{"formula": "TaMoFe4", "sg": "F-43m", "xc": "r²SCAN", "plasma frequency [eV]": 3.08, "rms Fermi velocity [×10⁵ m/s]": 3.02, "resistivity times mean free path [×10⁻¹⁶ Ω m²]": 16.5, "spin polarisation of current [%]": -54}